{"formula": "A15 Ta3Ge", "sg": "Pm-3n", "xc": "SevenNet-l3i5 (machine-learned potential)", "formation energy per atom [eV/atom]": -0.2}
{"formula": "Al1 Fe3", "sg": "No. 225", "case": "(111)-plane biaxial strain: +1.2%", "xc": "LAK", "near-Fermi-level density of states (DOS, window half-width ≈ 0.2 eV) [states/eV per atom]": 0.804, "mean Fermi velocity ⟨vF⟩ [10⁵ m/s]": 3.287, "spin polarization near EF [%]": -63.56, "maximum site-projected spin moment [Bohr magnetons]": 2.912, "energy relative to the unstrained structure [meV per atom]": 2.490, "mean biaxial stress (tension positive) [GPa]": 3.066, "measured": "unstrained Al1 Fe3 (D03, Fm-3m): ordered moment 1.46 μB (for Fe, 298 K, A site, neutron diffraction)"}